Computed values

Calculations on [Cu(C5HF6O2)(H2O)4]+ in aqueous media (octahedral, doublet, ligand bound by 2 carbonyl O; ligand, in any protonation state: hexafluoroacetylacetonate) with B3LYP-D4/C-PCM with no outer waters yield a highest harmonic frequency of 3842 cm-1. With HSE06 on r2SCAN geometries, we obtain for an O atom (bonded to 3 In and 1 Ga; 2.59 Å from the defect) at interstitial H (charge -1; as a hydroxyl; nearest metals In at 2.6 Å, Ga at 2.6 Å, In at 2.6 Å, In at 2.6 Å and Ga at 2.9 Å) in amorphous In-Ga-Zn-O (In:Ga:Zn = 3:2:1) (remark: such values missed their lab check; a learned potential made the glass; it may ionize in a larger cell; metals trap two of the electrons, and in HSE06 such forms are almost never as stable as charge +1) a ¹⁷O quadrupolar coupling constant C_Q of -2.96 MHz. Calculations on gaseous SeH(hmds) (name: (bis(trimethylsilyl)amido)hydridoselenium) with binary-encounter-Bethe (BEB) theory on G0W0 levels//ωB97X-D3(BJ) (remark: not checked against measurements) yield an electron kinetic energy at the ionisation cross-section peak (E_peak) of 67 eV. With rev-vdW-DF2, we obtain for the band of the skeletal bend at OH bonded to Ga and In (mixed with the skeletal bend at C bonded to three C and N; In-O stretch of OH bonded to Ga and In; one mode per cell) at the reacting site before the step O-H* + O-SiH2(NHtBu)* → (O)2SiH2* + tBuNH2 (earlier: SiH2(NHtBu)2 binds at O-H and loses NHtBu as tBuNH2) on amorphous InGaZnO4 surface with 6.9 OH groups per nm² (1.2 nm² cell) (remark: not checked against measurements; one small patch, and a learned potential made the glass; less sure, as it couples to atoms that were held) an IR intensity per cell with the field normal to the surface of 0.0 km/mol. Calculations on H atom transfer from adsorbed CH3CH to the Al-terminated Ni2Al3(10-11) surface, leaving CH3C* with r2SCAN+rVV10//rev-vdW-DF2 (remark: not checked against measurements) yield a reaction energy with each species adsorbed separately of -0.56 eV. With PW6B95-D3(BJ)//ωB97X-D3(BJ), we obtain for the reactant complex of the gas-phase reaction Mo(MeCp)(CO)(NO) + Si(NH2)(OSiH3)3 → MoH(NHSi(OSiH3)3)(MeCp)(CO)(NO) (singlet; second reactant: a molecular model of an amino group on oxide; surface modeled: silicon oxynitride) (remark: not checked against measurements) a ΔH_298 with respect to the isolated reactants of -166.4 kJ/mol. Calculations on a C atom (in CH3O3S, which has no bond to the surface; bonded to 3 H and S) of reacted MeSO3H (split into CH3O3S (with no bond to the surface) and H (on N)) on NH2-, OH- and NH-terminated amorphous Si2N2O (1.7, 3.4 and 3.4 per nm², respectively) (coverage 0.85 per nm²) with PBEsol ΔSCF on r2SCAN+rVV10 geometries (remark: its lab check passed, but had no case like this; one small patch, and a learned potential made the glass; the surface is metastable, as it has a lower form; other products may be lower) yield a C 1s core ionization energy (relative to the vacuum level of the surface with no adsorbate, calibrated using one experimental peak) of 290.10 eV. Calculations on Sr-site-substituted SrTiO3 in the perovskite structure (4 Ba per 8 f.u.) (one quasi-random cell, (111) film at -2% biaxial strain, space group C2/c, pseudocubic axes a ≤ b ≤ c) with LDA (remark: the same calculation in PBEsol on the r2SCAN+rVV10 structure missed its lab check; for one orientation of the dopants; its symmetry isn't settled) yield an a-axis high-frequency permittivity ε_∞ of 6.52, an electronic dielectric constant ε_∞ along b of 6.52 and an ε^∞_cc of 6.48. Calculations on a Si atom (bonded to 1 O at 1.55 Å and 3 Si at 2.36 to 2.41 Å; 1.5 Å from the defect's centre; 0.7 Å into the Si from the interface) at an O dangling bond (backed by one Si) (charge -1; 0.8 Å into the amorphous SiO2 from the interface) in a stack of SiO2 on Si(111) (model 2) with PBEsol ΔSCF on HSE06 geometries (remark: atoms' shifts narrowly missed their lab check; one small model of the interface; the frozen core made Si's shifts 12% too large in test molecules) yield a Si 2p CLS vs. the same atom with the defect absent of -1.35 eV, a Si 2p chemical shift due to initial-state effects, relative to the same atom in the defect-free system of -1.44 eV and a screening part of the defect-induced Si 2p core-level shift (same atom, with vs. without the defect) of 0.09 eV. Calculations on nickel diffusion by exchange with a vacancy in hexagonal hafnium diboride (P6/mmm) (on Hf's site, paired with a vacancy of Hf, rich limits set by the pure elements or spontaneous vacancies, ignoring other compounds) with r²SCAN (remark: this method missed its lab check; may not be converged with the cell's size; a lower path may be missing; diffusion in real samples may be far faster) yield an activation energy for diffusion including vacancy formation in the hafnium-rich limit of 9.27 eV and an activation energy for diffusion including vacancy formation in the boron-rich limit of 6.06 eV. Calculations on the pre-reaction complex of the gas-phase oxidative addition IrH(CO)3 + CH3CH2I → IrH(C2H5)I(CO)3 (singlet) with PBE0-D3(BJ)//ωB97X-D3(BJ) (remark: not checked against measurements) yield a ΔH_298 with respect to the isolated reactants of -43.8 kJ/mol. Calculations on O3 adsorbed on bare β-Si3N4(10-10) (coverage 0.76 per nm², intact) with r2SCAN+rVV10 (remark: not checked against measurements; a bond of the surface opens) yield an electronic adsorption energy ΔE_ads, exothermic negative of -6.64 eV.